| Compound | Case | Functional | Remark | Mean energy of the lowest majority-spin V d level in the conduction band above the valence band edge [eV] | Bottom of the lowest V d level in the majority-spin channel of the conduction band, relative to the valence band maximum [eV] | top of the lowest vanadium d level, majority spin, in the conduction band, above the valence band edge [eV] | Occupancy of the lowest majority-spin V d resonance in the conduction band [%] | Fraction on V of the lowest V d level in the majority-spin conduction band [%] |
|---|---|---|---|---|---|---|---|---|
| heavily doped InGaZnO4 (R3m) in which 1.4×10²¹ vanadium atoms per cm³ replace 11.1% of the indium atoms | periodically doped crystal, Ga and Zn segregated by layer, neutral dopants in a Cs configuration, cell held at the pristine r2SCAN size and shape, no spin-orbit interaction | TASK on r2SCAN geometries | not checked against measurements; another form is close in energy, and other methods may prefer it; the relaxation didn't fully converge | 4.31 | 4.25 | 4.36 | 0.0 | 72 |